Simulation summary

With r2SCAN and r2SCAN+rVV10, we obtain for MgAl2Te3Se (No. 1) a static dielectric constant of 8.3. With r²SCAN, we obtain for the magnesium aluminum oxide Mg3Al14O24 (No. 8) a static dielectric constant of 8.3. Calculations on C2H6N4O4PRb (No. 43) with r2SCAN and r2SCAN+rVV10 yield a static dielectric constant of 4.8. With r2SCAN and r2SCAN+rVV10, we obtain for CaC2S2O6F6 (No. 148) a static dielectric constant of 3.5. With r²SCAN, we obtain for AgZnPS4 (No. 33) a static dielectric constant of 8.6. With r²SCAN, we obtain for the hafnium titanium platinum antimonide Hf2TiPt4Sb4 (No. 121) a static dielectric constant of 19.3. Calculations on Sc2TeO6 (No. 150) with r²SCAN yield a static dielectric constant of 14.6. With r²SCAN, we obtain for the strontium beryllium oxide SrBe3O4 (No. 190) a static dielectric constant of 8.3. Calculations on SiP (C2/m) with r2SCAN and r2SCAN+rVV10 yield a static dielectric constant of 9.3. With r2SCAN and r2SCAN+rVV10, we obtain for CaBiS2F (P4/nmm) a static dielectric constant of 123.0. Calculations on HfSi2O6 (No. 15) with r²SCAN yield a static dielectric constant of 7.1. Calculations on Han blue (BaCuSi4O10) with r2SCAN and HSE06 yield a static dielectric constant of 6.4. With r²SCAN, we obtain for Na2Se2O7 (No. 2) a static dielectric constant of 6.0. With r²SCAN, we obtain for LiAlSi2O6·H2O (P1) a static dielectric constant of 4.8. Calculations on NaAlO2 (Pna21) with r²SCAN yield a static dielectric constant of 5.5. Calculations on Rb3P6N11 (No. 213) with r²SCAN yield a static dielectric constant of 7.7. Calculations on Ca7NbSi2N9 (No. 11) with r²SCAN yield a static dielectric constant of 21.8. Calculations on As2Se2S (No. 166) with r2SCAN and r2SCAN+rVV10 yield a static dielectric constant of 345.0. Calculations on TlCu(SO4)(OH) (No. 11) with r2SCAN+rVV10 and HSE06 yield a static dielectric constant of 15.5. Calculations on InOBr (No. 59) with r2SCAN and r2SCAN+rVV10 yield a static dielectric constant of 7.7. With r²SCAN, we obtain for YRhF6 (R-3) a static dielectric constant of 5.7. Calculations on Cu2InAlS4 (I-42m) with r²SCAN yield a static dielectric constant of 9.4. With r²SCAN, we obtain for the scandium rhodium sulfide Sc3RhS6 (No. 148) a static dielectric constant of 20.1. With r²SCAN, we obtain for SrCa3Si2 (Pmc21) a static dielectric constant of 25.4. With r2SCAN and r2SCAN+rVV10, we obtain for BOS (No. 1) a static dielectric constant of 4.8. With r²SCAN, we obtain for RhSi3P3 (No. 4) a static dielectric constant of 17.6. With r2SCAN and r2SCAN+rVV10, we obtain for RbSmTe2 (R-3m) a static dielectric constant of 12.2. With r2SCAN and r2SCAN+rVV10, we obtain for TiP2S6 (No. 146) a static dielectric constant of 12.1. With r2SCAN and r2SCAN+rVV10, we obtain for C2H3InO5 (No. 122) a static dielectric constant of 5.7. Calculations on the barium strontium magnesium arsenide BaSrMgAs2 (No. 36) with r2SCAN and r2SCAN+rVV10 yield a static dielectric constant of 14.9. Calculations on the sodium copper arsenide Na2CuAs (No. 63) with r²SCAN yield a static dielectric constant of 14.9. Calculations on AgBi2SbO6 (No. 146) with r²SCAN yield a static dielectric constant of 31.0.